Computed values

transition-state theory on r2SCAN+rVV10 run on clean Mo(110), reaction Mo(PhEt)2 → Mo(PhEt)* + PhEt* (Mo(PhEt)2 = bis(ethylbenzene)molybdenum) at a full inhibitor layer of aniline (bound by aniline → C6H6N* + ½ H2; 2.6 per nm²), 1.54 nm² surface unit cell, gas-phase pressure of 10 Pa (remark: not checked against measurements; a structure isn't fully relaxed; from a constrained structure, not a true saddle; its electronic state is in doubt; the final products' energy is unknown; the inhibitors move aside, over an unknown barrier; with estimated vibrations) finished: log10 of net reaction events per site per second at 150 °C, disregarding competing reactions = -66.6, log10 of net reaction events per site per second at 250 °C, disregarding competing reactions = -54.1, log10 of net reaction events per site per second at 350 °C, disregarding competing reactions = -45.5
transition-state theory on optB88-vdW//r2SCAN+rVV10 run on a-TiO2 (4.1 OH/nm²), reaction O-[C6H11]* + Ru(EtCp)2 → O-Ru(EtCp)* + [C6H11]EtCp (Ru(EtCp)2 = bis(ethylcyclopentadienyl)ruthenium) at a full inhibitor layer of 3-hexyne (bound by hexyne + H* → C6H11*; 2.7 per nm²), less one molecule per cell,, 1.46 nm² surface unit cell, gas-phase pressure of 10 Pa (remark: not checked against measurements; an unconfirmed saddle; one patch of a glass that a learned potential made; with estimated vibrations) finished: log10 of net reaction events per site per second at 150 °C, disregarding competing reactions = -15.3, log10 of net reaction events per site per second at 250 °C, disregarding competing reactions = -13.6, log10 of net reaction events per site per second at 350 °C, disregarding competing reactions = -11.2
transition-state theory on ωB97M-V//r2SCAN+rVV10 run on methylated a-SiO2 (SiOCH model) with 2.8 Si-CH3 and 1.4 OH per nm², reaction tBuCOOH → C5H10O2(CH3)* (in which the surface's Si-C bond parts, with what it took from the surface in brackets; tBuCOOH = pivalic acid), 1.45 nm² surface unit cell, gas-phase pressure of 10 Pa (remark: r2SCAN+rVV10 missed its lab check on sticking probabilities; one patch of a glass that a learned potential made; the slab may have a lower form; with estimated vibrations) finished: log10 of net reaction events per site per second at 150 °C, disregarding competing reactions = -31.3, log10 of net reaction events per site per second at 250 °C, disregarding competing reactions = -25.6, log10 of net reaction events per site per second at 350 °C, disregarding competing reactions = -21.7, log10 of net reaction events per site per second at 450 °C, disregarding competing reactions = -18.9
transition-state theory on r2SCAN+rVV10 run on clean Cu(111), reaction AlMe2(OiPr) → AlMe2* + OiPr* (AlMe2(OiPr) = isopropoxodimethylaluminium), 0.88 nm² surface unit cell, gas-phase pressure of 10 Pa (remark: this method missed its lab check on sticking probabilities; the product can fall back, so it assumes a further step that takes 1 s; with estimated vibrations) finished: log10 of net reaction events per site per second at 150 °C, disregarding competing reactions = -7.5, log10 of net reaction events per site per second at 250 °C, disregarding competing reactions = -6.2, log10 of net reaction events per site per second at 350 °C, disregarding competing reactions = -7.0, log10 of net reaction events per site per second at 450 °C, disregarding competing reactions = -8.0
transition-state theory on rev-vdW-DF2//r2SCAN+rVV10 run on clean W(110), reaction HfCp(NMe2)3 → Hf(C5H5)(NMe2)2* + NMe2* (HfCp(NMe2)3 = (cyclopentadienyl)tris(dimethylamido)hafnium) at a full inhibitor layer of methanesulfonic acid (bound by MeSO3H → CH3SO3* + ½ H2; 6.1 per nm²), 1.48 nm² surface unit cell, gas-phase pressure of 10 Pa (remark: not checked against measurements; a surface atom is drawn up, over an unknown barrier; from a constrained structure, not a true saddle; its electronic state is in doubt; the final products' energy is unknown; with estimated vibrations) finished: log10 of net reaction events per site per second at 150 °C, disregarding competing reactions = -96.1, log10 of net reaction events per site per second at 250 °C, disregarding competing reactions = -79.1, log10 of net reaction events per site per second at 350 °C, disregarding competing reactions = -67.5
transition-state theory on r2SCAN+rVV10 run on OH-covered wurtzite CoO(0001) (5.7 bridging OH/nm²) as a model for the native oxide on Co, reaction HfCp(OMe)3 → Hf(C5H5)(OMe)2* + OMe* (HfCp(OMe)3 = (cyclopentadienyl)trimethoxohafnium), 1.40 nm² surface unit cell, gas-phase pressure of 10 Pa (remark: this method missed its lab check on sticking probabilities; includes a rearrangement of the surface; other bonds change too; the product can fall back, so it assumes a further step that takes 1 s; the saddle may be that of another motion; with estimated vibrations) finished: log10 of net reaction events per site per second at 150 °C, disregarding competing reactions = 1.1, log10 of net reaction events per site per second at 250 °C, disregarding competing reactions = 1.0, log10 of net reaction events per site per second at 350 °C, disregarding competing reactions = -1.2, log10 of net reaction events per site per second at 450 °C, disregarding competing reactions = -3.7
transition-state theory on r2SCAN+rVV10 run on clean C54-TiSi2(001) surface, reaction HfCp2Cl2 → Hf(C5H5)Cl2* + C5H5* (with further changes of bonds; HfCp2Cl2 = dichlorobis(cyclopentadienyl)hafnium), 1.57 nm² surface unit cell, gas-phase pressure of 10 Pa (remark: this method missed its lab check on sticking probabilities; a higher saddle may lie on the way; other bonds change too; the adsorbed molecule has a nearly broken bond; the saddle may be that of another motion; the slab has a lower form) finished: log10 of net reaction events per site per second at 150 °C, disregarding competing reactions = 4.1, log10 of net reaction events per site per second at 250 °C, disregarding competing reactions = 4.1, log10 of net reaction events per site per second at 350 °C, disregarding competing reactions = 4.0, log10 of net reaction events per site per second at 450 °C, disregarding competing reactions = 3.8
transition-state theory on r2SCAN+rVV10 run on a-Si3N4 surface bearing 4.3 NH2 groups and 4.3 NH groups per nm², reaction N-H* + HfCpCl3 → N-Hf(C5H5)Cl2* + HCl (HfCpCl3 = trichloro(cyclopentadienyl)hafnium) at a full inhibitor layer of acetic acid (bound by AcOH + NH2* → C2H3O2* + NH3; 4.3 per nm²), 1.16 nm² surface unit cell, gas-phase pressure of 10 Pa (remark: not checked against measurements; its edge-sharing tetrahedra may be unusually reactive; one patch of a glass that a learned potential made; the slab has a lower form; with estimated vibrations) finished: log10 of net reaction events per site per second at 150 °C, disregarding competing reactions = -12.9, log10 of net reaction events per site per second at 250 °C, disregarding competing reactions = -11.2, log10 of net reaction events per site per second at 350 °C, disregarding competing reactions = -10.0
transition-state theory on HSE06-D3(BJ)//r2SCAN+rVV10 run on a-HfO2 (6.7 OH/nm²), reaction O-H* + Ru(C6H6)(chd) → O-Ru(C6H6)(chd·H)* (Ru(C6H6)(chd) = (benzene)(1,3-cyclohexadiene)ruthenium), 1.19 nm² surface unit cell, gas-phase pressure of 10 Pa (remark: r2SCAN+rVV10 missed its lab check on sticking probabilities; a lower path may exist; one patch of a glass that a learned potential made; the product can fall back, so it assumes a further step that takes 1 s) finished: log10 of net reaction events per site per second at 150 °C, disregarding competing reactions = -11.5, log10 of net reaction events per site per second at 250 °C, disregarding competing reactions = -9.8, log10 of net reaction events per site per second at 350 °C, disregarding competing reactions = -10.4, log10 of net reaction events per site per second at 450 °C, disregarding competing reactions = -11.0
transition-state theory on ωB97M-V//r2SCAN+rVV10 run on a-Al2O3 (7.2 OH/nm²), reaction Mo(CO)6 → Mo(CO)5* + CO at a full inhibitor layer of pivalic acid (bound by tBuCOOH + OH* → C5H9O2* + H2O; 3.6 per nm²), 1.11 nm² surface unit cell, gas-phase pressure of 10 Pa (remark: not checked against measurements; from a constrained structure, not a true saddle; one patch of a glass that a learned potential made; the final products' energy is unknown; the slab has a lower form; with estimated vibrations) finished: log10 of net reaction events per site per second at 150 °C, disregarding competing reactions = -65.6, log10 of net reaction events per site per second at 250 °C, disregarding competing reactions = -53.1, log10 of net reaction events per site per second at 350 °C, disregarding competing reactions = -44.6
transition-state theory on HSE06-D3(BJ)//r2SCAN+rVV10 run on hydroxylated monoclinic ZrO2 (-111) surface with a bridging OH density of 4.5 nm⁻², reaction O-H* + Ru(EtCp)2 → O-Ru(EtCp)* + EtCpH (Ru(EtCp)2 = bis(ethylcyclopentadienyl)ruthenium) at a full inhibitor layer of ethanol (bound by EtOH + OH* → C2H5O* + H2O; 4.5 per nm²), less one molecule per cell,, 1.33 nm² surface unit cell, gas-phase pressure of 10 Pa (remark: not checked against measurements; with estimated vibrations) finished: log10 of net reaction events per site per second at 150 °C, disregarding competing reactions = -19.8, log10 of net reaction events per site per second at 250 °C, disregarding competing reactions = -16.4, log10 of net reaction events per site per second at 350 °C, disregarding competing reactions = -14.0
transition-state theory on optB88-vdW//r2SCAN+rVV10 run on Ge(100)-(2×1) with two H per dimer, one on each dimer atom, reaction Ge-H* + GeCl4 → Ge-Cl* + GeHCl3, 1.28 nm² surface unit cell, gas-phase pressure of 10 Pa (remark: r2SCAN+rVV10 missed its lab check on sticking probabilities; with estimated vibrations) finished: log10 of net reaction events per site per second at 150 °C, disregarding competing reactions = -6.0, log10 of net reaction events per site per second at 250 °C, disregarding competing reactions = -4.7, log10 of net reaction events per site per second at 350 °C, disregarding competing reactions = -3.8, log10 of net reaction events per site per second at 450 °C, disregarding competing reactions = -3.2
transition-state theory on r2SCAN+rVV10 run on bare Ru(0001), reaction HfCl4 → HfCl3* + Cl* at a full inhibitor layer of 3-hexyne (bound by hexyne → C6H9* + ½ H2; 3.2 per nm²), less one molecule per cell,, 1.57 nm² cell, gas at 10 Pa (remark: not checked against measurements; from a constrained structure, not a true saddle; the product can fall back, so it assumes a further step that takes 1 s; the top may be a constrained point on the way into the layer; with estimated vibrations) finished: log10 of net reaction events per site per second at 150 °C, disregarding competing reactions = 3.1, log10 of net reaction events per site per second at 250 °C, disregarding competing reactions = 0.2, log10 of net reaction events per site per second at 350 °C, disregarding competing reactions = -1.9
transition-state theory on HSE06-D3(BJ)//r2SCAN+rVV10 run on amorphous MoO3 with 4.1 OH/nm² (model of the native oxide on Mo), reaction O-[C3H9Si]* + MoO2Cl2 → O-MoOCl2(O[C3H9Si])* at a full inhibitor layer of (dimethylamino)trimethylsilane (bound by SiMe3(NMe2) + H* → SiC3H9* + C2H7N; 2.7 per nm²), less one molecule per cell,, 1.46 nm² surface unit cell, gas-phase pressure of 10 Pa (remark: not checked against measurements; from a constrained structure, not a true saddle; one patch of a glass that a learned potential made; the product can fall back, so it assumes a further step that takes 1 s; with estimated vibrations) finished: log10 of net reaction events per site per second at 250 °C, disregarding competing reactions = -16.1, log10 of net reaction events per site per second at 400 °C, disregarding competing reactions = -14.8, log10 of net reaction events per site per second at 550 °C, disregarding competing reactions = -14.7
transition-state theory on optB88-vdW//r2SCAN+rVV10 run on clean TiN (100) facet, reaction [C2H5O]* + Ru(PhEt)(Et-chd) → [C2H5O]Ru(PhEt)* + Et-chd (Ru(PhEt)(Et-chd) = (1-ethyl-1,4-cyclohexadiene)(ethylbenzene)ruthenium) at a full inhibitor layer of ethanol (bound by EtOH → C2H5O* + ½ H2; 6.7 per nm²), 1.78 nm² surface unit cell, gas-phase pressure of 10 Pa (remark: not checked against measurements; from a constrained structure, not a true saddle; its electronic state is in doubt; the final products' energy is unknown; with estimated vibrations) finished: log10 of net reaction events per site per second at 150 °C, disregarding competing reactions = -63.1, log10 of net reaction events per site per second at 250 °C, disregarding competing reactions = -51.3, log10 of net reaction events per site per second at 350 °C, disregarding competing reactions = -43.3
transition-state theory on optB88-vdW//r2SCAN+rVV10 run on amorphous WO3 with 4.1 OH per nm² (a model of tungsten's native oxide), reaction Hf(NEtMe)4 → Hf(NEtMe)3* + NEtMe* (Hf(NEtMe)4 = tetrakis(ethylmethylamido)hafnium), 1.46 nm² cell, gas at 10 Pa (remark: r2SCAN+rVV10 missed its lab check on sticking probabilities; crowded by its periodic images; from a constrained structure, not a true saddle; one patch of a glass that a learned potential made; the product can fall back, so it assumes a further step that takes 1 s; with estimated vibrations) finished: log10 of net reaction events per site per second at 150 °C, disregarding competing reactions = 4.1, log10 of net reaction events per site per second at 250 °C, disregarding competing reactions = 3.9, log10 of net reaction events per site per second at 350 °C, disregarding competing reactions = 1.1, log10 of net reaction events per site per second at 450 °C, disregarding competing reactions = -1.5
transition-state theory on optB88-vdW//r2SCAN+rVV10 run on Si(100)-(2×1) with two H per dimer, one on each dimer atom, reaction Si-H* + MoO2Cl2 → Si-MoO2Cl* + HCl at a full inhibitor layer of butylphosphonic acid (bound by BuPO3H2 + H* → PC4H10O3* + H2; 5.1 per nm²), 1.18 nm² surface unit cell, gas-phase pressure of 10 Pa (remark: not checked against measurements; from a constrained structure, not a true saddle; other bonds change too; the final products' energy is unknown; with estimated vibrations) finished: log10 of net reaction events per site per second at 250 °C, disregarding competing reactions = -41.0, log10 of net reaction events per site per second at 400 °C, disregarding competing reactions = -31.8, log10 of net reaction events per site per second at 550 °C, disregarding competing reactions = -25.9
transition-state theory on optB88-vdW//r2SCAN+rVV10 run on disordered RuO2 layer on Ru(0001), with 3.8 OH per nm² (a model of ruthenium's native oxide), reaction WF6 → WF5* + F* (with further changes of bonds), 1.57 nm² surface unit cell, gas-phase pressure of 10 Pa (remark: r2SCAN+rVV10 missed its lab check on sticking probabilities; includes a rearrangement of the surface; its electronic state is in doubt; one patch of a glass that a learned potential made; other bonds change too; the product can fall back, so it assumes a further step that takes 1 s) finished: log10 of net reaction events per site per second at 150 °C, disregarding competing reactions = 3.9, log10 of net reaction events per site per second at 250 °C, disregarding competing reactions = 1.4, log10 of net reaction events per site per second at 350 °C, disregarding competing reactions = -0.7, log10 of net reaction events per site per second at 450 °C, disregarding competing reactions = -2.2
transition-state theory on r2SCAN+rVV10 run on amorphous InGaZnO4 with 6.9 OH per nm², reaction SiMe3(NMe2) → SiMe3* + NMe2* (SiMe3(NMe2) = (dimethylamino)trimethylsilane), 1.16 nm² cell, gas at 10 Pa (remark: this method missed its lab check on sticking probabilities; a lower path may exist; one patch of a glass that a learned potential made; the product can fall back, so it assumes a further step that takes 1 s; the slab has a lower form; with estimated vibrations) finished: log10 of net reaction events per site per second at 150 °C, disregarding competing reactions = -2.2, log10 of net reaction events per site per second at 250 °C, disregarding competing reactions = -2.8, log10 of net reaction events per site per second at 350 °C, disregarding competing reactions = -4.9, log10 of net reaction events per site per second at 450 °C, disregarding competing reactions = -6.5
transition-state theory on HSE06-D3(BJ)//r2SCAN+rVV10 run on a-Ta2O5 (4.7 OH/nm²), reaction O-H* + Ru(tmm)(CO)3 → O-Ru(CO)3(tmm·H)* (Ru(tmm)(CO)3 = tricarbonyl(trimethylenemethane)ruthenium) at a full inhibitor layer of (dimethylamino)trimethylsilane (bound by SiMe3(NMe2) + H* → SiC3H9* + C2H7N; 3.9 per nm²), 1.27 nm² surface unit cell, gas-phase pressure of 10 Pa (remark: not checked against measurements; a structure isn't fully relaxed; from a constrained structure, not a true saddle; one patch of a glass that a learned potential made; the final products' energy is unknown; the slab has a lower form; with estimated vibrations) finished: log10 of net reaction events per site per second at 150 °C, disregarding competing reactions = -70.8, log10 of net reaction events per site per second at 250 °C, disregarding competing reactions = -57.4, log10 of net reaction events per site per second at 350 °C, disregarding competing reactions = -48.3